Calculated properties

## AlN2Ti in #141, Br at a vacancy trap on the N sublattice
RPBE on rescaled r2SCAN geometries results
remark: not checked against measurements; the small cell strains the interstitial, raising its energy
log10 of the vacancies per host atom needed to trap half of the Br (100 °C): -74.2
log10 of the vacancies per host atom needed to trap half of the Br (400 °C): -41.0
log10 of the vacancies per host atom needed to trap half of the Br (800 °C): -25.6